With ωB97X-D3(BJ), we obtain for gaseous GeH(NH2)3⁺ (doublet, cation of: triaminogermane) a largest angle subtended at Ge by two N atoms of 113 deg.